Cd₃Zn₄Te₇ [R3m]
functional: r2SCAN
hole mass (harmonic mean over directions): 0.274 m_e

Na3AgI3Br [Pm-3m]
functional: r²SCAN0
theoretical band gap: 3.1 eV

Y₄Si₂N [I4/mmm]
functional: HSE06
theoretical band gap: 0.0 eV

YNi₃Cu₂ [P6/mmm]
functional: SevenNet-l3i5 (machine-learned potential)
volume: 14 Å³ per atom